We ran r²SCAN on ordered Ge0.5Si0.5 (P-6m2) (calculated at 300 K) and found that its lattice thermal conductivity along the a axis is 92 W m⁻¹ K⁻¹, its lattice thermal conductivity along the b axis is 92 W m⁻¹ K⁻¹ and its phonon thermal conductivity parallel to c is 63 W m⁻¹ K⁻¹.